DFT results

Li2O (Pnma) (+3% biaxial strain in the (100) plane) was studied in GGA-PBEsol, where its hole effective mass (harmonic mean over directions) equals 1.514 mₑ, its energy difference ΔE with respect to the unstrained lattice equals 5.634 meV atom⁻¹ and its mean in-plane normal stress in the tension-positive convention equals 4.266 GPa.
Within SCAN, KIrSe2 (R-3m) is found to have a hole effective mass (harmonic mean over directions) of 0.841 mₑ.
YPO4 (P6222, No. 180) was studied in r²SCAN (remark: doubtful), where its hole effective mass (harmonic mean over directions) equals 3.426 mₑ.
TiZrPtSe6 (Cm, No. 8) was studied in r2SCAN+rVV10, where its hole effective mass (harmonic mean over directions) equals 0.713 mₑ.
Within AM05, Cu2BiYTe4 (P2/m, No. 10) (remark: doubtful) is found to have a hole effective mass (harmonic mean over directions) of 0.499 mₑ.
B5PAs3Sb (R3m, No. 160) (ε_biax = -0.5% in the (0001) plane) was studied in GGA-PBEsol, where its hole effective mass (harmonic mean over directions) equals 0.295 mₑ, its energy difference ΔE with respect to the unstrained lattice equals 0.805 meV atom⁻¹ and its mean in-plane normal stress in the tension-positive convention equals -1.783 GPa.
Within mBEEF, β-BeO (under biaxial strain of +3% in the (100) plane, other dimensions fixed) is found to have a hole effective mass (harmonic mean over directions) of 1.348 mₑ, a 50th-percentile optical transition energy of 14.90 eV, an energy difference ΔE with respect to the unstrained lattice of 19.66 meV atom⁻¹ and a mean in-plane normal stress in the tension-positive convention of 14.48 GPa.
Within TASK, ordered Mg0.25Hg0.75Se0.5Te0.5 (Cmm2, No. 35) is found to have a hole effective mass (harmonic mean over directions) of 0.216 mₑ.
Within r²SCAN, In5AlSb6 (C222) is found to have a hole effective mass (harmonic mean over directions) of 0.058 mₑ.
Within GGA-PBEsol, NaIBr6 (P-1, No. 2) (remark: doubtful) is found to have a hole effective mass (harmonic mean over directions) of 0.472 mₑ.
Within HSE06+D3(BJ), C22H10Cl4N2 (P-1, No. 2) (remark: doubtful) is found to have a hole effective mass (harmonic mean over directions) of 3.248 mₑ.
CaBaSbBr (R-3m, No. 166) was studied in LAK (remark: doubtful), where its hole effective mass (harmonic mean over directions) equals 2.299 mₑ.
Within r²SCAN, Hf2SnBa3O9 (P4/mmm, No. 123) (at 1.5 GPa) is found to have a hole effective mass (harmonic mean over directions) of 1.347 mₑ.
Mo3Si5Ge (C2, No. 5) was studied in HSE06 (remark: doubtful), where its hole effective mass (harmonic mean over directions) equals 0.481 mₑ.
Within HISS+SOC, C2F3N (P21/c, No. 14) (at 1.5 GPa) (remark: doubtful) is found to have a hole effective mass (harmonic mean over directions) of 5.964 mₑ.
Within GGA-PBEsol, BeMgSi2As4 (I-4, No. 82) (ε_biax = -3% in the (001) plane) is found to have a hole effective mass (harmonic mean over directions) of 0.238 mₑ, an energy difference ΔE with respect to the unstrained lattice of 13.31 meV atom⁻¹ and a mean in-plane normal stress in the tension-positive convention of -3.470 GPa.
Within GLLB-SC, alpha-B2O3 (under uniaxial strain of +3% in the [0001] direction, other dimensions fixed) (remark: doubtful) is found to have a hole effective mass (harmonic mean over directions) of 4.180 mₑ.
Within r²SCAN, GeSi5 (P2/c) (+2% biaxial strain in the (001) plane) is found to have a hole effective mass (harmonic mean over directions) of 0.196 mₑ, an energy difference ΔE with respect to the unstrained lattice of 8.757 meV atom⁻¹ and a mean in-plane normal stress in the tension-positive convention of 3.331 GPa.
Within GGA-PBEsol, CoCs2SeSF (Cm, No. 8) (+1% axial strain in the [11-20] direction) (remark: doubtful: it relaxed to a cell whose proportions differ from the given one's by over 8%) is found to have a hole effective mass (harmonic mean over directions) of 2.628 mₑ, an energy difference ΔE with respect to the unstrained lattice of 0.479 meV atom⁻¹ and a uniaxial stress (tension positive) of 0.690 GPa.
Within rVV10, SiCl4 (I-43m, No. 217) (at 1 GPa) is found to have a hole effective mass (harmonic mean over directions) of 1.611 mₑ.
CuTlBrI (P3m1, No. 156) was studied in GGA-PBEsol (remark: doubtful), where its hole effective mass (harmonic mean over directions) equals 0.622 mₑ.
ordered Ba0.5Ca0.5AgAs (P-3m1, No. 164) was studied in r²SCAN (remark: doubtful: the gap is so narrow that the bands may be inverted), where its hole effective mass (harmonic mean over directions) equals 0.055 mₑ.
BiScPb2O6 (R-3, No. 148) (+1.5% axial strain in the [0001] direction) was studied in mBJ, where its hole effective mass (harmonic mean over directions) equals 1.421 mₑ.
Within TASK, Kr (P63/mmc, No. 194) (under uniaxial strain of +2% in the [1-100] direction, other dimensions fixed) (remark: doubtful) is found to have a hole effective mass (harmonic mean over directions) of 4.152 mₑ.
MgAt2 (P-3m1, No. 164) was studied in MVS, where its hole effective mass (harmonic mean over directions) equals 0.712 mₑ.
Within r²SCAN, Ta3NbO10 (Cm) (+1.6% biaxial strain in the (001) plane) (remark: doubtful) is found to have a hole effective mass (harmonic mean over directions) of 2.206 mₑ.
coesite (SiO2) (ε_biax = +2% in the (100) plane) was studied in GGA-PBEsol, where its hole effective mass (harmonic mean over directions) equals 3.167 mₑ, its 50th-percentile optical transition energy equals 12.76 eV, its energy difference ΔE with respect to the unstrained lattice equals 4.983 meV atom⁻¹ and its mean in-plane normal stress in the tension-positive convention equals 3.691 GPa.
Within r²SCAN, LuOF (R-3m, No. 166) (remark: doubtful) is found to have a hole effective mass (harmonic mean over directions) of 1.645 mₑ.
AlHg2LiSe4 (I-4, No. 82) was studied in vdW-DF3-opt2, where its hole effective mass (harmonic mean over directions) equals 0.308 mₑ.
CSe2 (Cmce, No. 64) (at 3 GPa) was studied in PBEsol+D3, where its hole effective mass (harmonic mean over directions) equals 0.426 mₑ.
thortveitite-type In2Si2O7 (+1.6% axial strain in the [001] direction) was studied in r²SCAN (remark: doubtful), where its hole effective mass (harmonic mean over directions) equals 2.320 mₑ.
Within GGA-PBEsol, SiGeS4 (I-4) (-1% biaxial strain in the (100) plane) (remark: doubtful) is found to have a hole effective mass (harmonic mean over directions) of 1.042 mₑ.